Calculated properties

Compound; Symmetry; Case; Method; Result
STe₂Zn₃(11-20) surface; P3m1, no. 156; 6.2 Å thick film; HSE06@PBE; calculated energy gap 2.54 eV
Hg₂STe; R3m, no. 160; arsenic-on-tellurium substitution, site fraction 1/7; PET-OMAD-S (machine-learned potential); substitutional energy 0.73 eV